full-Heusler TiRu₂Si, (110) surface, 10.5-Å-thick slab by r²SCAN -> surface energy γ 2.71 J/m²
ordered Si₀.₅Ge₀.₁Sn₀.₄ [Imm2], neutral antisite Sn on the Si sublattice (site 5 of 5), relative to the pure elements, supercell of 30 atoms by r²SCAN+SOC (remark: doubtful: it includes the strain energy of another functional's geometry) -> E_form -0.04 eV
RhCu₅ [R32], (101̄0) surface, 3.8-Å-thick slab by r²SCAN -> theoretical energy gap 0.00 eV
FeRhPd [P4/nmm], (110) surface, 7.6 Å film by HSE -> N(E) within ~0.2 eV of EF 0.415 states/eV per atom, near-EF spin polarization -43.72 %, largest single-site spin moment (m_max) 3.674 Bohr magnetons
Cd2Ga8P8SeS [Pm] by GAM (remark: doubtful: it includes the strain energy of another functional's geometry) -> ΔH_mix relative to CdGa₄P₄S (R3m) and CdGa₄P₄Se (R3m) 0.353 meV/atom
rock-salt ZnO [Fm-3m], V substituting for Zn, 12.5% V by PBEsol+DMFT -> maximum dynamically screened moment of a d shell in the paramagnetic state 2.937 Bohr magnetons, largest instantaneous d-electron local moment 3.009 Bohr magnetons
Ti₂Mo₅ [R3̄m], (0001) surface, 12.7-Å-thick slab by EAM (force field) -> surface energy γ 2.46 J/m²
InAlSe2 [Cc], neutral Ar interstitial, 32-atom cell, from the pure elements by MACE-MPA-0 (machine-learned potential) -> E_form 0.81 eV
BaPdGeSi₂ [I4mm], (100) surface, 8.8-Å-thick slab by HSE12s -> work function φ 3.65 eV
alpha-TiAu, Sn dopant on a Ti site, sublattice concentration 1/16 by optB88-vdW -> N(E) within ~0.4 eV of EF 0.630 states/eV per atom
Pd₃B [Pnma], Pt dopant on a Pd site (13-fold site), sublattice concentration 1/24 by GGA-PBEsol -> N(E) within ~0.4 eV of EF 0.391 states/eV per atom
Mg₂AgGeTe₄ [I4̄2m], Sb dopant on a Ge site, sublattice concentration 1/5 by DFT-LDA -> N(E) within ~0.4 eV of EF 0.271 states/eV per atom
HCuTlSO₅ [P2₁/m] by AM05 -> largest single-site spin moment (m_max) 0.590 Bohr magnetons
Ta₇Ir₆ [R3̄m] by r²SCAN -> V/N 16.4 Å³/atom
Ge₉Si₅ [Cm] by mBEEF -> theoretical maximum gap around the Fermi energy 0.977 eV, theoretical energy gap between occupied and unoccupied states 0.977 eV
TiSe₂ [P6₃/mmc], 2D form, N = 2 layers by LDA+SOC -> N(E) within ~0.2 eV of EF 0.402 states/eV per atom